Calculated properties

OH-terminated amorphous SiO$_{2}$ (4.1 OH nm⁻²), MoO2Cl2 adsorbed on a full inhibitor layer of methanesulfonic acid (bound by MeSO3H + OH* → CH3SO3* + H2O; 3.4 per nm²), less one molecule per cell,, surface cell area 1.45 nm² | r²SCAN+rVV10 (remark: not checked against measurements; one patch of a glass that a learned potential made; the slab has a lower form) | adsorption energy of the intact molecule, negative when bound: -0.71 eV
bare W(110), tetrakis(dimethylamido)molybdenum adsorbed on a full inhibitor layer of bis(dimethylamino)dimethylsilane (bound by SiMe2(NMe2)2 → SiC4H12N* + C2H6N*; 1.3 per nm²), 1.48 nm² cell | optB88-vdW//r²SCAN+rVV10 (remark: not checked against measurements) | adsorption energy of the intact molecule, negative when bound: -0.84 eV
pristine TiN(100), MoCl5 adsorbed on a full inhibitor layer of 3-hexyne (bound by hexyne → C6H9* + ½ H2; 2.8 per nm²), surface cell area 1.78 nm² | r²SCAN+rVV10 (remark: not checked against measurements) | adsorption energy of the intact molecule, negative when bound: -2.99 eV
amorphous Al2O3 with 7.2 OH per nm², Mo(CO)6 adsorbed on a full inhibitor layer of iodoethane (bound by EtI + H* → C2H5* + HI; 4.5 per nm²), 1.11 nm² cell | rev-vdW-DF2//r²SCAN+rVV10 (remark: not checked against measurements; one patch of a glass that a learned potential made; the slab has a lower form) | adsorption energy of the intact molecule, negative when bound: -0.49 eV
bare (110) face of molybdenum, MoO2Cl2 adsorbed on a full inhibitor layer of pivalic acid (bound by tBuCOOH → C5H9O* + O* + ½ H2; 2.6 per nm²), surface cell area 1.54 nm² | r²SCAN+rVV10 (remark: not checked against measurements; it binds more strongly between the inhibitors) | adsorption energy of the intact molecule, negative when bound: -0.48 eV
β-Si$_{3}$N$_{4}$(0001) with mixed OH/NH termination (6.0 and 6.0 groups per nm², respectively), HfCl4 adsorbed on a full inhibitor layer of (dimethylamino)trimethylsilane (bound by SiMe3(NMe2) + H* → SiC3H9* + C2H7N; 2.0 per nm²), less one molecule per cell,, surface cell area 1.50 nm² | optB88-vdW//r²SCAN+rVV10 (remark: not checked against measurements; includes a rearrangement of the surface; the slab has a lower form) | adsorption energy of the intact molecule, negative when bound: -1.90 eV
bare Ru(0001), bis(ethylcyclopentadienyl)ruthenium adsorbed on a full inhibitor layer of 3-hexyne (bound by hexyne → C6H9* + ½ H2; 3.2 per nm²), 1.57 nm² cell | r²SCAN+rVV10 (remark: not checked against measurements) | adsorption energy of the intact molecule, negative when bound: -0.77 eV
bare Cu(111), tricarbonyl(trimethylenemethane)ruthenium adsorbed on a full inhibitor layer of butylphosphonic acid (bound by BuPO3H2 → PC4H10O3* + ½ H2; 5.4 per nm²), 1.48 nm² cell | optB88-vdW//r²SCAN+rVV10 (remark: not checked against measurements) | adsorption energy of the intact molecule, negative when bound: -0.49 eV
wurtzite CoO(0001) with 5.7 bridging OH per nm² (a model of cobalt's native oxide), tricarbonyl(trimethylenemethane)ruthenium adsorbed on a full inhibitor layer of acetylacetone (enol) (bound by Hacac + OH* → C5H7O2* + H2O; 2.8 per nm²), 1.40 nm² cell | r²SCAN+rVV10 (remark: not checked against measurements) | adsorption energy of the intact molecule, negative when bound: -0.59 eV